Calculations on a Mg-on-Si substitution complexed with antisite Si on the N sublattice in beta-trisilicon tetranitride (N site in a shell of 3 Si, mean radius 1.74 Å, charge states +3 and +2 with net moments of 0 μB and 1 μB respectively) with HISS (remark: it has rearranged away from the named sites) yield a configuration coordinate displacement ΔQ for the +3/+2 transition of 5.61 amu^½ Å and a largest atom displacement on changing charge state, +3/+2 of 1.05 Å.

Calculations on a C atom (bonded to O and Mo; one of 6 alike) of intact adsorbed Mo(CO)6 on a-HfO₂ with F coverage of 6.7 nm⁻² (adsorbed at a surface density of 0.84 × 10¹⁴ per cm²) with HSE06 ΔSCF on r2SCAN+rVV10 geometries (remark: not checked against measurements; one small patch, and a learned potential made the glass; the surface is metastable, as it has a lower form) yield a core-electron binding-energy shift of C 1s relative to C bonded to O and Mo in molybdenum hexacarbonyl vapour of 0.01 eV.

Calculations on an ordered monolayer of the amine C8H19N (R-NH2 → RNH2*, R = octyl) on clean RuAl(110) (Γ = 5.32 molecules nm⁻², 2/cell) with rev-vdW-DF2 (remark: not checked against measurements; r2SCAN+rVV10's magnetism here may be an artefact) yield a reaction energy per molecule relative to the uncoated surface and gas-phase molecules (negative = favorable) of -1.50 eV, a grafting energy per unit area from the vapour onto the ungrafted surface (negative = favourable) of -8.0 eV/nm² and a WF of the uncoated surface of 4.95 eV.

Calculations on ZnTe (F-43m) with Cl on 6.25% of the Te sites (1.1×10²¹ cm⁻³) (periodic array of neutral dopants, at the undoped r2SCAN+rVV10 lattice, no spin-orbit coupling) with r²SCAN (remark: not checked against measurements) yield a root-mean-square matrix element for electron scattering by dopants, multiplied by the cell volume, at wavevector transfer 1.03 Å⁻¹ and 0.39 eV from the band edge of 100 eV Å³.